Calculated properties

Q: What does DFT-LDA give for Cd2SnPbP3Sb in P1 (remark: doubtful: it includes the strain energy of another functional's geometry)?
A: The heat of formation is 0.1 eV/atom.

Task: estimate the DFT (PBEsol) result for orthorhombic Fe₂Sn₃Pb in No. 42.
Answer: heat of formation 0.0 eV/atom

Task: estimate the MACE-MPA-0 (machine-learned potential) result for a neutral S interstitial in Zn6S5Se in Pm (24-atom cell, from the pure elements).
Answer: ΔEf 2.1 eV

Task: estimate the r2SCAN+D3(BJ)+SOC result for cubic Hf₂MoPd in No. 225.
Answer: cell volume per atom 18 Å3/atom

Task: estimate the PET-OMAD-S (machine-learned potential) result for a neutral S_Sn center in triclinic PbSnSTe in No. 2 (32-atom cell, μi = μi(pure element)).
Answer: ΔEf 1.7 eV

Task: estimate the DFT (r2SCAN) result for a S_O center in cubic Cs₃TeO₄F in No. 215 (on 1 of 16 sublattice sites).
Answer: calculated largest energy gap near the Fermi level 3.483 eV and calculated electronic gap between occupied and empty levels 3.483 eV

Task: estimate the hybrid DFT (HSE06) result for a (110)-oriented surface of monoclinic Ge₅Te₆ in No. 12 (thickness t = 11.6 Å).
Answer: calculated direct band gap 0.791 eV

Task: estimate the hybrid DFT (HSE06) result for the (11-20) surface of Cd4S3Te in R3m (6.3 Å film).
Answer: calculated band-gap energy 2.4 eV

Q: What does hybrid DFT (HSE06) give for the (110) surface of TiIrZn2 in F-43m (6.5 Å film) (remark: doubtful: the cell's symmetry or starting geometry may have kept it from a lower structure)?
A: The density of states N(E) averaged over approximately EF ± 0.2 eV is 0.619 states/eV per atom.

Q: What does LC-ωPBE give for a Pb_Na center in rhombohedral NaBS₂ (sodium metathioborate) in No. 167 (8.33% Pb substitution) (remark: doubtful)?
A: The calculated largest energy gap near the Fermi level is 4.216 eV and the calculated electronic gap between occupied and empty levels is 4.216 eV.

Task: estimate the DFT (r2SCAN) result for monoclinic Li₂AgScBi₂ in No. 8 (remark: doubtful: the average over energy may be far from the value at the Fermi level itself, and can even change the other way).
Answer: density of states N(E) averaged over approximately EF ± 0.4 eV 0.228 states/eV per atom

Q: What does vdW-DF3-opt2 give for orthorhombic KNa₂P in No. 59 (remark: doubtful: it includes the strain energy of another functional's geometry)?
A: The heat of formation is -0.3 eV/atom.

Q: What does PET-OMat-S (machine-learned potential) give for tetragonal La₄Co₃PdGe₄N₄ in No. 121?
A: The polycrystalline shear modulus in the Voigt-Reuss-Hill approximation is 61.92 GPa, the E_VRH is 159.3 GPa, the maximum zone-centre vibrational frequency of the computational cell is 568.0 1/cm, the formation energy referenced to the P4/nmm phases of LaPdGeN and LaCoGeN is 3.729 meV atom⁻¹, the Voigt-Reuss-Hill Poisson ratio ν_VRH is 0.286 and the longitudinal acoustic velocity (polycrystalline average) is 5.263 km s⁻¹.

Task: estimate the SOGGA result for a (110)-oriented surface of orthorhombic Au₂Ag₃Cu₂ in No. 65 (thickness t = 12.0 Å) (remark: doubtful: it includes the strain energy of another functional's geometry).
Answer: γ_surf 1.4 J m⁻²

Q: What does r2SCAN+D3(BJ) give for a neutral Zn_Ir center in tetragonal IrPdZnSn in No. 119 (32-atom simulation cell)?
A: The density of states N(E) averaged over approximately EF ± 0.4 eV is 0.385 states/eV per atom.

Q: What does hybrid DFT (HSE06) give for a (100)-oriented surface of orthorhombic CoNi₃Cu₂ in No. 31 (thickness t = 3.7 Å)?
A: The calculated band-gap energy is 0.0 eV.

Q: What does PBEsol+DMFT give for a Cu_Mn center in hexagonal Y₂MnGa₃ in No. 194 (25% Cu substitution)?
A: The largest lasting magnetic moment of any d shell in the paramagnetic regime is 3.193 μB and the largest instantaneous d-shell magnetic moment is 3.431 μB.

Q: What does r2SCAN+SOC give for a Hf_Zr center in trigonal ZrPdAs in No. 157 (on 1 of 9 sublattice sites)?
A: The density of states N(E) averaged over approximately EF ± 0.4 eV is 0.569 states/eV per atom.

Q: What does DFT (PBEsol) give for a Cd_Zn center in tetragonal Pt₂PdZn₄ in No. 139 (on 1 of 16 sublattice sites)?
A: The density of states N(E) averaged over approximately EF ± 0.4 eV is 0.286 states/eV per atom.

Q: What does HSEsol give for a (100)-oriented surface of tetragonal Cs₂UO₄ (caesium uranate) in No. 139 (thickness t = 4.4 Å)?
A: The calculated band-gap energy is 3.7 eV.

Q: What does HLE16 give for a neutral Vac_Bi center in rhombohedral Cd₂AlBiO₆ in No. 146 (40-atom simulation cell)?
A: The net magnetic moment of the simulation cell (spin only) is 5 μB and the maximum local spin moment is 0.715 μB.

Task: estimate the PET-OMat-S (machine-learned potential) result for a neutral Vac_Cd center (site 1 of 2) in trigonal Cd₂Zn₄SeTe₅ in No. 156 (36-atom cell, μi = μi(pure element)).
Answer: ΔEf 1.7 eV

Task: estimate the DFT (PBEsol) result for a Se_As center in orthorhombic RbNaPtAs₂ in No. 63 (on 1 of 16 sublattice sites).
Answer: substitution energy -0.4 eV

Q: What does DFT (r2SCAN) give for a neutral Co_In center in cubic ScCoCuIn in No. 216 (32-atom simulation cell)?
A: The average outward breathing displacement of the defect's nearest neighbours is -0.126 angstrom and the largest displacement of a host atom is 0.158 angstrom.